Calculated properties

crystal  space group  case  functional  remark  result
C  Fd-3m  Si on C's site next to a vacancy of C, charge -2  r²SCAN  such values missed their lab check  initial-state C 1s binding-energy shift from the perfect crystal (mean over 6 atoms 2.0 Å from the defect's centre) -3.38 eV; initial-state C 1s binding-energy shift from the perfect crystal (mean over 10 atoms 2.7 Å from the defect's centre) -1.79 eV
4H-SiC  P63mc  As on Si's site next to interstitial C, 4H polytype, charge -1, on the Si site with 4 C at 1.89 to 1.90 Å  r²SCAN  such values missed their lab check  initial-state C 1s binding-energy shift from the perfect crystal (one atom 3.3 Å from the defect's centre) -0.71 eV; initial-state C 1s binding-energy shift from the perfect crystal (one atom 4.4 Å from the defect's centre) -0.78 eV; initial-state C 1s binding-energy shift from the perfect crystal (one atom 4.5 Å from the defect's centre) -0.71 eV